At the LAK level, Pt5ZnP (P4/mmm) (structure optimized with r2SCAN) shows a (ρ₀λ)_a, constant mean free path of 15.0 ×10⁻¹⁶ Ω m², a ρλ along the c axis at constant λ of 14.5 ×10⁻¹⁶ Ω m² and a resistivity scaling figure of merit ρλ (constant-λ approximation, from orientation-averaged σ) of 14.9 ×10⁻¹⁶ Ω m².

At the RPBE//r²SCAN+rVV10 level, the etch step (*F)2(*O)3AlF → the surface without it + AlF3(g) (AlF3 leaving; once the site has reacted with 3 HF) on pristine α-Al2O3(0001) (simulation cell with a 1.37 nm² cross-section parallel to the surface) (remark: not checked against measurements; other bonds change too) shows a net reaction energy after product desorption of 4.67 eV and a product desorption energy of 3.56 eV.